When a KRb2OCl(110) slab (Cmcm) (t_film = 15.8 Å) is calculated with HSE12s, the ionization potential (IP) is 2.76 eV.
When Ga4V2Hf (I4/mmm) is calculated with r2SCAN, the mean density of states in a window of roughly ±0.2 eV centred on EF is 0.337 states/eV per atom.